Computed values

formula  theory  remark  reaction threshold energy from thermochemistry at 0 K [eV]
gas-phase dissociative ionization e⁻ + Te(OH)(OEt) → Te(OH) + OEt⁺ (rearranged) + 2 e⁻  CCSD(T)//ωB97X-D3(BJ)  not checked against measurements  8.77
appearance of I⁺ from gaseous LaCl2I under electron impact (co-products: LaCl2 + 2 e⁻)  ωB97M-V//ωB97X-D3(BJ)  not checked against measurements; includes a large, rough spin-orbit shift  14.18
gas-phase DEA channel GeCl(OH)3 + e⁻ → GeCl(OH)2 + OH⁻  r²SCAN-D4//ωB97X-D3(BJ)  not checked against measurements  2.51
the gas-phase dissociative electron attachment e⁻ + AlMe(OMe)2 → AlMe(OMe) + OCH3⁻  B2GP-PLYP-D3(BJ)//ωB97X-D3(BJ)  not checked against measurements  3.43
gas-phase ion-pair formation e⁻ + MoCl(OMe) → MoCl⁻ + OCH3⁺ (rearranged) + e⁻  B2GP-PLYP-D3(BJ)//ωB97X-D3(BJ)  not checked against measurements; a ground state's spin is unsure  9.77
gas-phase dissociative electron attachment e⁻ + SiH3(tBu) → SiH3 + tBu⁻  PBE0-D3(BJ)//ωB97X-D3(BJ)  not checked against measurements  3.37
appearance of Br⁺ from gaseous CBr2I under electron impact (co-products: CBrI + 2 e⁻)  B2GP-PLYP-D3(BJ)//ωB97X-D3(BJ)  not checked against measurements  14.12
MoOCl⁻ + Br dissociation channel of electron attachment to an isolated MoOClBr molecule  B2GP-PLYP-D3(BJ)//ωB97X-D3(BJ)  not checked against measurements; a ground state's spin is unsure  2.43